| Crystal | Space group | System | Functional | E_strain [meV per atom] | Uniaxial tensile stress (negative in compression) [GPa] |
|---|---|---|---|---|---|
| Hf3ZrC4 | Cmmm | +3% uniaxial strain along [100], other dimensions held | PET-MAD-S 1.6 (machine-learned potential) | 14.57 | 11.98 |